strontium zinc oxysulfide (space group Pnma, #62) by DFT-r2SCAN → electrons per atom (filled shells, Zn 3d) 9.9, band centre from the valence band top (filled shells, Zn 3d) -5.16 eV, electrons per atom (filled shells, O 2p) 5.4, band centre from the valence band top (filled shells, O 2p) -1.90 eV, electrons per atom (filled shells, S 3p) 5.3, band centre from the valence band top (filled shells, S 3p) -1.54 eV
Ba3Ge6O12N2 (space group P-3, #147) by DFT-r2SCAN → bulk modulus 66 GPa
Ti3Nb3Sn2 (space group R32, #155) by DFT-r2SCAN → magnetisation 0.14 T, spin polarisation at Fermi level 9 %
CuSnVS4 (space group Imma, #74) by DFT-HSE06 → calculated band gap 0.7 eV
vanadium metal (space group Im-3m, #229) by DFT-r2SCAN → electrons per atom (filled shells, V 3d) 4.0, band centre from the Fermi level (filled shells, V 3d) -1.33 eV
NaAgBe2F6 (space group C2/c, #15) by DFT-r2SCAN → electron density of states mass 0.68 m_e, effective density of conduction states at 300 K 1.4e+19 per cm³, distance to the next conduction band 1.94 eV, hole mass 43 m_e, hole density of states mass 30 m_e, effective density of valence states at 300 K 4.1e+21 per cm³
C14H28N2O12Zn (space group P-1, #2) by r2SCAN+rVV10 → formation energy -0.6 eV per atom
V2SnC (space group R-3m, #166) by DFT-r2SCAN → field gradient Vzz (V) 0.15 ×10²¹ V/m², field gradient's asymmetry (V) 0.03, quadrupole coupling size (V) 0.184 MHz, highest NQR line (V) 0.039 MHz, field gradient Vzz (Sn) -27.6 ×10²¹ V/m², field gradient's asymmetry (Sn) 0.00
MnFeZn2 (space group Cmmm, #65) by DFT-r2SCAN → absorption of a small sphere in water (400 to 700 nm) 21 μm²/μm³, absorption of a small sphere in water (700 to 1350 nm) 5.7 μm²/μm³
C9H10Cl2CuN2 (space group P-1, #2) by r2SCAN+rVV10 → energy above hull 282 meV/atom, cohesive energy 4.64 eV/atom, density 1.77 g/cm³
RhIr2Pt (space group P4mm, #99) by DFT-r2SCAN → resistivity times mean free path along worst axis 6.90 ×10⁻¹⁶ Ω m²
TiTaCrRu (space group P4mm) by DFT-r2SCAN → resistivity times mean free path along worst axis 14.3 ×10⁻¹⁶ Ω m², spin polarisation of current -33 %
ScPdSn (space group P-62m, #189) by DFT-r2SCAN → formation energy -0.8 eV per atom
Li3RhO3 (space group R-3, #148) by DFT-HSE06 → calculated least direct gap 3.64 eV, calculated band gap with spin-orbit coupling 3.54 eV
Pu(OH)2Cl (space group P2_1/m, #11) by r2SCAN+U → electrons per atom (filled shells, Pu 6d) 1.2, band centre from the valence band top (filled shells, Pu 6d) -4.81 eV, electrons per atom (filled shells, Pu 5f) 5.2, band centre from the valence band top (filled shells, Pu 5f) -0.68 eV, electrons per atom (filled shells, O 2p) 4.9, band centre from the valence band top (filled shells, O 2p) -4.76 eV
La3In2Ga (space group P-3m1, #164) by DFT-r2SCAN → electrons per atom (filled shells, In 5p) 1.9, band centre from the Fermi level (filled shells, In 5p) -1.51 eV, electrons per atom (filled shells, Ga 4s) 1.3, band centre from the Fermi level (filled shells, Ga 4s) -5.82 eV, electrons per atom (filled shells, Ga 4p) 2.0, band centre from the Fermi level (filled shells, Ga 4p) -1.34 eV